Computed values

* VHfAs (#62), (001) surface: r2SCAN WF 3.92 eV
* Ta2AlC MAX phase (P63/mmc), (0001) surface: r2SCAN (remark: on the Al side of (0001), nearest to Al) r2SCAN activation energy for dissociation of adsorbed H2O 0.32 eV, r2SCAN transition-state energy for H2O dissociation -0.541 eV
* ZnTi6N4 (Cmcm), interstitial P: r2SCAN M_tot(host cell + one P atom) − M_tot(host cell) 0.00 Bohr magnetons
* TaIrO4 (#109): r2SCAN G 87 GPa, Young's modulus E 236 GPa
* AlCrCo2 (#225), (110) surface: r2SCAN (remark: on (110), with the saddle 0.37 eV below the gas) DFT-r2SCAN reaction barrier for NH3 dissociation starting from the free molecule and clean surface 0.00 eV
* HgAgY2 (#225), (331) surface: r2SCAN γ_surf 1.14 J m-2
* NiZnSi2O6 (#15), neutral vacancy on the nickel sublattice, Ni-rich chemical potentials: r2SCAN+U energy of formation 5.63 eV
* PtAgPS2 (#14): a calculation of effective masses (r2SCAN on HSE06's structure, without spin-orbit coupling) magnitude of the exchange splitting of the conduction band edge 0.00 eV, energy separation to the next conduction band at the CBM 0.39 eV, minimum VB1–VB2 splitting over states near the VBM 0.00 eV, m_h* along the lightest direction 1.28 m_0, maximum eigenvalue of the hole effective-mass tensor 4.48 m_0, energy separation between the VBM and the opposite-spin valence band edge 0.00 eV
* Hf23AlN12 (#25): PBEsol net spin moment 0.00 μB per atom
* Ir2Ge3 (#167): r2SCAN calculated energy band gap 0.00 eV
* Bi4SiSe7 (#164), silicon on the bismuth site: a hydrogen-like model (on r2SCAN+rVV10's band mass) (remark: a hydrogen-like estimate) E_C − E_D (DD-RSH-CAM) 0.00 eV, DD-RSH-CAM energy separation between the deepest defect level and the nearer of the VBM and CBM 0.00 eV
* PdNiTe (#129): r2SCAN E_form -0.17 eV/atom
* Hf2AgN (P63/mmc): r2SCAN bulk modulus B 156 GPa
* CaSr2F6 (#71): HSE06 calculated minimum direct band gap 9.23 eV
* Fe2CaB6 (#71), spin polarisation off: r2SCAN E_form -0.31 eV/atom
* CuHoSeS (#156): HSE06 (remark: 4f levels left out) calculated minimum direct band gap 2.79 eV